Calculated properties

When thermal ALD of CoSi2 on Co/Si-terminated CoSi2(110) from Co(acac)3, then SiH2I2 (doses: 10 Pa for 2 s then 100 Pa for 10 s, with 5 s purges, acac: acetylacetonate) is calculated with a mean-field microkinetic model on optB88-vdW//rev-vdW-DF2 (worse than guessing on published processes) (remark: this model missed its lab check; the model has no sink for the precursor's carbon, so any that stays limits growth; no growth of CoSi2, with solid C favoured; that may be false, as this functional puts deposition too far uphill), the net per-cycle Co growth at 400 °C is 0.00 atoms/nm² and the net per-cycle Si growth at 400 °C is 0.00 atoms/nm².

When thermal ALD of Co on Co(0001) from Co(EtCp)2 and HCHO (doses: 10 Pa for 2 s then 100 Pa for 10 s, with 5 s purges) is calculated with a mean-field microkinetic model on r²SCAN+rVV10//rev-vdW-DF2 (worse than guessing on published processes) (remark: this model missed its lab check; the model has no sink for the precursor's carbon, so any that stays limits growth; saturation is unsure, as dense layers rebuild the surface; self-limited growth, with solid C favoured), the net per-cycle Co growth at 300 °C is 0.16 atoms/nm².